## hydroxylated (101) face of α-cristobalite SiO2 with 4.9 OH nm⁻² present as single silanols, band of the Si-O stretch of O bonded to Hf and Si (mixed with the bend of OH bonded to Hf and Si; one mode per cell) at the reacting site after the step O-HfCl2(OH)* + H2O → O-HfCl(OH)2* + HCl (earlier: HfCl4 binds at O-H and loses Cl as HCl, then H2O replaces the grafted group's Cl with OH, releasing HCl), simulation cell of 1.6 nm²
rev-vdW-DF2 results
remark: the product may have lower forms
average length of the stretching bonds: 1.628 Å